Calculated properties

## polar o-Hf$_{0.5}$Zr$_{0.5}$O$_2$ with 12.5% of the cations replaced by Ce, clamped to the polar phase's (001) plane at +2% biaxial strain, in its own lowest orientation, one quasi-random Hf14Zr14Ce4O64 cell
r2SCAN+rVV10 results
Q$_{Bader}$(Ce), mean: 2.42 e
Q$_{Bader}$(Hf), mean: 2.73 e
Q$_{Bader}$(Zr), mean: 2.69 e
Q$_{Bader}$(O), mean: -1.34 e